CH2CHC* dissociation to CHCHC* + H* at the (10-15) surface of ruthenium
functional: rev-vdW-DF2
length of the breaking C-H bond in the transition state: 1.62 angstrom
rigid-slab imaginary frequency at the first-order saddle point, given as a positive number: 852 cm⁻¹
q_ads(TS), net Bader charge: -0.80 e
E_ZPE(TS) − E_ZPE(IS): -0.12 eV